- Ta at the Σ9 (111)/(-1-15)[1-10] asymmetric tilt grain boundary in fcc Cu, 1.0 solute atoms/nm²: r²SCAN (remark: this method missed its lab check; a lower structure may exist) lowest segregation energy E$_{seg}$,min with respect to the most stable solute site in bulk Cu (negative if bound) -0.47 eV